Calculated properties

gaseous SbFCl2, name: dichlorofluoroantimony | ωB97X-D3(BJ) | Sb Hirshfeld charge 0.57 e | F Hirshfeld charge -0.25 e | Hirshfeld (stockholder) charge of each Cl atom -0.16 e
gaseous SbOBr⁻, doublet, anion of: bromooxoantimony | ωB97X-D3(BJ) | Sb Hirshfeld charge -0.01 e | O Hirshfeld charge -0.56 e | Br Hirshfeld charge -0.43 e | Hirshfeld spin population on the Sb atom 0.71 | Hirshfeld spin population on the O atom 0.24 | Hirshfeld spin population on the Br atom 0.04
gaseous SbH2(SMe)⁺, doublet, cation of: dihydrido(methanethiolato)antimony | ωB97X-D3(BJ) | Sb Hirshfeld charge 0.50 e | Hirshfeld charge of each terminal hydrogen attached directly to the central antimony 0.01 e | Hirshfeld charge on the methanethiolato ligand 0.48 e | Hirshfeld spin population on the Sb atom 0.16 | Hirshfeld spin population on each terminal H atom bonded to the central Sb 0.03 | Hirshfeld spin population on the methanethiolato ligand 0.77
gaseous SbCl2I⁻, doublet, anion of: dichloroiodoantimony | ωB97X-D3(BJ) | Sb Hirshfeld charge 0.20 e | minimum Hirshfeld charge on a single Cl atom -0.44 e | maximum Hirshfeld atomic charge q_max(Cl) -0.26 e | I Hirshfeld charge -0.50 e | Hirshfeld spin population on the Sb atom 0.82 | minimum Hirshfeld atomic spin population ρ_s(Cl) 0.06
gaseous Sb(CF3)3⁺, doublet, cation of: tris(trifluoromethyl)antimony | ωB97X-D3(BJ) | Sb Hirshfeld charge 0.61 e | Hirshfeld charge on each trifluoromethyl ligand 0.13 e | Hirshfeld spin population on the Sb atom 0.65 | Hirshfeld spin population on each trifluoromethyl ligand 0.12
gaseous SbHF⁻, singlet, anion of: fluorohydridoantimony | ωB97X-D3(BJ) | Sb Hirshfeld charge -0.49 e | H Hirshfeld charge -0.13 e | F Hirshfeld charge -0.38 e
gaseous SbH2(SMe), name: dihydrido(methanethiolato)antimony | ωB97X-D3(BJ) | Sb Hirshfeld charge 0.22 e | Hirshfeld charge of each terminal hydrogen attached directly to the central antimony -0.06 e | Hirshfeld charge on the methanethiolato ligand -0.11 e
gaseous SbCl2(OMe), name: dichloro(methoxo)antimony | ωB97X-D3(BJ) | Sb Hirshfeld charge 0.56 e | Hirshfeld (stockholder) charge of each Cl atom -0.18 e | Hirshfeld charge on the methoxy ligand -0.19 e